First-principles data

a bilayer of boron phosphide on WSSe (Se-W-S from the bottom) in AbA Cb stacking (sites lettered from the bottom, anions in capitals, strained to a common lattice) was studied in rev-vdW-DF2 (remark: not checked against measurements), where its VBM energy with the top-side vacuum level set to zero equals -5.362 eV and its E_C − E_vac,top equals -4.430 eV.
Within DFT (r2SCAN), an extra Ni atom in amorphous SiOₓ with x = 1.75 (charge +2, Fermi level at mid-gap, mean over cells' lowest sites) (remark: not checked against measurements; the glass is a bond-switching model) is found to have a heat of solution relative to bulk Ni of 5.40 eV and a solution energy (atomic Ni reference) of 0.81 eV.
neutral Ge–Si bond hydrolysis in GeH₂(SiH₃)–SiH₃ (SiGe cluster model) in water (2 further explicit waters, in pure water, direct path with no adduct) was studied in DLPNO-CCSD(T)/CBS//B3LYP-D4 plus ωB97M-V/SMD solvation (remark: this method missed its lab check; ωB97M-V's barriers for Ge and SiGe are far above those from measured etch rates), where its activation free energy at 25 °C (largest rise from the reactants or any earlier minimum) equals 227.9 kJ/mol and its per-bond log10 TST rate (rate in s⁻¹) in water alone at T = 25 °C equals -27.1.
Ti-substituted InP (F-43m, 3.12% Ti occupancy on the In site, 6.1×10²⁰ cm⁻³) (periodic array of neutral dopants, at the undoped r2SCAN+rVV10 lattice, site symmetry -42m, no spin-orbit coupling) was studied in TASK on r2SCAN geometries (remark: not checked against measurements; another form is close in energy, and other methods may prefer it), where its Ti-projected weight of the conduction-band edge equals 0.4 % and its energy of the minority-spin conduction band edge relative to the majority-spin edge equals 0.006 eV.
Within r2SCAN+rVV10, Ni_2 adsorbed on TMS-functionalized α-cristobalite SiO₂(101) (2.4 O-TMS and 2.4 OH groups per nm²) (lowest form found, unreacted with the surface) (remark: this method missed its lab check; may include a change of the surface itself; an atom lies within the surface; rests on an intact structure that is metastable against reacting with the surface) is found to have a −E_form per atom of the adsorbed cluster, relative to isolated adatoms (positive = stable) of 0.34 eV and a dissociation energy for loss of one atom as an isolated adatom of 0.68 eV.
Within ωB97X-D3(BJ), the ReF₆ + SiCl₄ → ReClF₅ + SiCl₃F TS (ligand exchange, gas phase) (doublet path) is found to have a Re-F distance (breaking bond) of 2.14 Å, a MBO(Re–F) for the breaking bond of 0.38, a Si-Cl distance (breaking bond) of 2.32 Å, a MBO(Si–Cl) for the breaking bond of 0.65, a Re···Cl separation in the nascent bond of 2.44 Å and a Mayer bond index for the forming Re-Cl bond of 0.70.
Ga_Zr–La_Zr in baddeleyite (O₂Zr) (charge -1, spin 1/2, about C1 symmetry, nucleus: Ga with 5 O at 1.91 to 2.05 Å, part of the defect, 2.89 Å from the atom with the most spin) was studied in PBEsol on HSE06 geometries (remark: this charge is never the stable one; the isotropic part lacks core polarization), where its isotropic hf interaction constant a of ⁶⁹Ga equals -36.2 MHz and its anisotropic part (A∥ − a_iso)/2 of the ⁶⁹Ga hyperfine interaction equals 0.49 MHz.
F_C–Si_C in 4H-CSi in No. 186 (4H polytype, charge -1, on the C site with 4 Si at 1.89 Å) was studied in DFT (r2SCAN) (remark: such values missed their lab check; the frozen core may make Si's shifts 10 to 20% too large), where its Si 2p initial-state CLS (binding-energy scale, perfect-crystal reference) of one atom at a distance of 1.5 Å from the defect centre equals -2.85 eV, its Si 2p initial-state CLS (binding-energy scale, perfect-crystal reference) of one atom at a distance of 1.8 Å from the defect centre equals -1.39 eV, its Si 2p binding energy shift from the defect-free crystal in the initial-state approximation, for one atom 2.4 Å from the defect centre (lower value of 2 site types at this distance) equals -0.75 eV, its initial-state chemical shift of the silicon 2p binding energy, referenced to the perfect lattice, for the atom with the higher value of 2 distinct kinds lying 2.4 Å from the centre of the defect equals 0.20 eV, its Si 2p initial-state CLS (binding-energy scale, perfect-crystal reference) of one atom at a distance of 2.5 Å from the defect centre equals -1.02 eV and its Si 2p initial-state CLS (binding-energy scale, perfect-crystal reference) of one atom at a distance of 2.8 Å from the defect centre equals -0.96 eV.
Within r2SCAN+rVV10, one NH3 molecule in amorphous GeSe2 (at one cell's bottleneck, in a ring of 10 Ge and 10 Se atoms, centred 2.37 Å from the nearest atom of the undisturbed glass, closest contact N to Se 2.65 Å) (remark: not checked against measurements; a learned potential made the glass; the top is approximate, as no saddle converged) is found to have a percolation barrier for permeation through the glass, measured from the free gas of 0.01 eV, a migration energy E_m (deepest site to the peak of the lowest-barrier path across the glass) of 0.56 eV and a ZPE correction to the activation energy of permeation of 0.07 eV.
Within RPBE//r2SCAN+rVV10, the reaction NH3(g) → NH2* + H* (dissociative adsorption) at the two atoms of one dimer (bare As and bare As) on pristine GaAs(001) c(4×4)β (the dimer is the middle one of its block, 1.28 nm² cell) (remark: r2SCAN+rVV10 missed its lab check on barriers; other bonds change too) is found to have an E_a,rev of 0.49 eV.
A vacancy of O next to a vacancy of Zr in HfZrO4 in Pc (on the O site with 1 Hf + 2 Zr neighbours at a mean 2.11 Å, net spin 0 μB at charge -2 and 1 μB at charge -3) was studied in DFT (r2SCAN) (remark: such barriers missed their lab check, and real ones can be far lower), where its classical electron-capture energy barrier from the crossing of the configuration-coordinate curves, initial charge -2 equals 0.13 eV.
Within HISS, N_O in anatase O₂Ti (net spin 2 μB at charge +3 and 1 μB at charge +2, in a metastable form at charge +2) (remark: one charge is never the lowest (negative U); this method missed its lab check) is found to have a (3+/2+) charge transition level above the VBM of 2.64 eV and a (3+/2+) charge transition level below the CBM of 1.83 eV.
cleavage of the SiH₂-Si back bond (the Si-Si bond) by aqueous HF₂⁻ and NH₄⁺ on an edge of a ten-atom Si cluster capped with H, representing a Si(100) face (3 further explicit waters, etchant at 1 mol/L, its parts already together, associative path) was studied in ωB97M-V/SMD//B3LYP-D4 (remark: this method missed its lab check; rough, as its top isn't a saddle; B3LYP-D4 and ωB97M-V disagree, so the saddle may be misplaced), where its activation free energy at 25 °C (largest rise from the reactants or any earlier minimum) equals 100.8 kJ/mol and its log10 of the pseudo-first-order Eyring rate constant per bond in s⁻¹ at 25 °C and 1 mol/L preassociated etchant equals -4.9.
a shorted capacitor of wurtzite Al0.67Sc0.33N (0001) on Mo(110) and under Ti-ended TiN(111) (8 cation planes thick, ordered alloy with zigzag chains of the rarer cation, bcc Mo and rock-salt TiN strained to fit the film, abrupt single-domain model, polarized away from the top interface) was studied in r2SCAN+rVV10 (remark: not checked against measurements; the top electrode is strained by up to 5.6%), where its normalized out-of-plane polarization P/P_bulk in the middle of the film equals 104 %.
the reaction Si3H8* → SiH3SiHSiH3* + H* on Co/Si-terminated CoSi(100) precovered with 0.6 iPr-dad per nm² (1.56 nm² cell, iPr-dad: 1,4-diisopropyl-1,4-diazabutadiene) was studied in harmonic transition-state theory on r2SCAN+rVV10//rev-vdW-DF2 (remark: the same calculation in rev-vdW-DF2 missed its lab check on clean surfaces' barriers; the slab's lower magnetic state isn't used), where its log10 k_b (s⁻¹ per site, unit coverages) at 300 °C equals 4.5 and its log10 of the reactive uptake coefficient at 300 °C, excluding site blocking by the layer equals 0.0.
Within transition-state theory on r2SCAN+rVV10, the reaction Si-O + CH3OH → Si-OCH3 + H-O of one molecule with one Si-O bond in amorphous HfSiO₄ network (at one 1.66 Å bond picked as typical, with the attacked Si bonded to 4 O, and the leaving O to 1 Si and 2 Hf at angles of 100° and 101° to the bond) (remark: not checked against measurements; a learned potential made the glass; other bonds change too; the search is unsure in glasses with a metal; the highest of 2 saddles; a higher saddle may lie on the way; no tunnelling or back reaction) is found to have a log₁₀ k_eff (effective rate per bond in s⁻¹, equilibrium with 1 bar gas, 400 °C) of -9.1 and a log₁₀ k_eff (effective rate per bond in s⁻¹, equilibrium with 1 bar gas, 900 °C) of -3.8.